Computed values

crystal  method  remark  result
single Cr adatom at an A step (with a square microfacet) of Au(111)  transition-state theory on r2SCAN+rVV10  this method missed its lab check on barriers; only a scale, as the barrier is under 3 kT  single-path rate of terrace migration by hopping at 25 °C 7.3e+10 s⁻¹; single-path rate of terrace migration by hopping at 100 °C 1.3e+11 s⁻¹; single-path rate of terrace migration by hopping at 250 °C 2.4e+11 s⁻¹; single-path rate of terrace migration by hopping at 400 °C 3.5e+11 s⁻¹
single Mn adatom at an A step (with a square microfacet) of Mg(0001)  transition-state theory on RPBE with r2SCAN+rVV10's prefactor  the same calculation in r2SCAN+rVV10 missed its lab check on barriers; the adatom is metastable, as it's lower once it enters or rearranges the surface; only a scale, as the barrier is under 3 kT  single-path rate of terrace migration by hopping at 25 °C 7.9e+11 s⁻¹; single-path rate of terrace migration by hopping at 100 °C 8.7e+11 s⁻¹; single-path rate of terrace migration by hopping at 250 °C 9.7e+11 s⁻¹; single-path rate of terrace migration by hopping at 400 °C 1e+12 s⁻¹
single Bi adatom at an A step (with a square microfacet) of Rh(111)  transition-state theory on PBEsol  the same calculation in r2SCAN+rVV10 missed its lab check on barriers  single-path rate of terrace migration by hopping at 25 °C 1.4e+09 s⁻¹; single-path rate of terrace migration by hopping at 100 °C 5.6e+09 s⁻¹; single-path rate of terrace migration by hopping at 250 °C 2.7e+10 s⁻¹; single-path rate of terrace migration by hopping at 400 °C 6.5e+10 s⁻¹
single Au adatom at an A step (with a square microfacet) of Pd(111)  transition-state theory on PBEsol  the same calculation in r2SCAN+rVV10 missed its lab check on barriers  single-path rate of terrace migration by hopping at 25 °C 9.1e+09 s⁻¹; single-path rate of terrace migration by hopping at 100 °C 2.4e+10 s⁻¹
isolated Zr adatom at the B-type step (triangular microfacet) on Ru(0001)  transition-state theory on r2SCAN+rVV10 with PBEsol's prefactor  this method missed its lab check on barriers; the slab's magnetism may be an artefact  single-path rate of terrace migration by hopping at 25 °C 840000 s⁻¹; single-path rate of terrace migration by hopping at 100 °C 1.7e+07 s⁻¹; single-path rate of terrace migration by hopping at 250 °C 5.4e+08 s⁻¹; single-path rate of terrace migration by hopping at 400 °C 3.7e+09 s⁻¹
single Pd adatom at a close-packed step on vicinal V(110)  transition-state theory on PBEsol  the same calculation in r2SCAN+rVV10 missed its lab check on barriers  single-path rate of terrace migration by hopping at 25 °C 2.4e+06 s⁻¹; single-path rate of terrace migration by hopping at 100 °C 3.6e+07 s⁻¹; single-path rate of terrace migration by hopping at 250 °C 7.8e+08 s⁻¹; single-path rate of terrace migration by hopping at 400 °C 4.3e+09 s⁻¹
isolated Ir adatom at the B-type step (triangular microfacet) on Hf(0001)  transition-state theory on PBEsol  the same calculation in r2SCAN+rVV10 missed its lab check on barriers; the adatom is metastable, as it's lower once it enters or rearranges the surface  single-path rate of terrace migration by hopping at 25 °C 4.1e+06 s⁻¹; single-path rate of terrace migration by hopping at 100 °C 6e+07 s⁻¹; single-path rate of terrace migration by hopping at 250 °C 1.3e+09 s⁻¹; single-path rate of terrace migration by hopping at 400 °C 6.9e+09 s⁻¹
a single Pt adatom at a B step (with a triangular microfacet) of Os(0001)  transition-state theory on PBEsol with r2SCAN+rVV10's prefactor  the same calculation in r2SCAN+rVV10 missed its lab check on barriers  single-path rate of terrace migration by hopping at 25 °C 510000 s⁻¹; single-path rate of terrace migration by hopping at 100 °C 1.1e+07 s⁻¹; single-path rate of terrace migration by hopping at 250 °C 3.5e+08 s⁻¹; single-path rate of terrace migration by hopping at 400 °C 2.4e+09 s⁻¹
a single Rh adatom at a B step (with a triangular microfacet) of Zn(0001)  transition-state theory on RPBE  the same calculation in r2SCAN+rVV10 missed its lab check on barriers; probably depends on the cell's size; the prefactor is assumed, and may be tenfold off  single-path rate of terrace migration by hopping at 25 °C 8.4e-06 s⁻¹; single-path rate of terrace migration by hopping at 100 °C 0.041 s⁻¹; single-path rate of terrace migration by hopping at 250 °C 720 s⁻¹; single-path rate of terrace migration by hopping at 400 °C 170000 s⁻¹
isolated Zn adatom at the B-type step (triangular microfacet) on Ag(111)  transition-state theory on PBEsol with r2SCAN+rVV10's prefactor  the same calculation in r2SCAN+rVV10 missed its lab check on barriers; only a scale, as the barrier is under 3 kT  single-path rate of terrace migration by hopping at 25 °C 1.1e+11 s⁻¹; single-path rate of terrace migration by hopping at 100 °C 1.8e+11 s⁻¹; single-path rate of terrace migration by hopping at 250 °C 3.4e+11 s⁻¹; single-path rate of terrace migration by hopping at 400 °C 4.9e+11 s⁻¹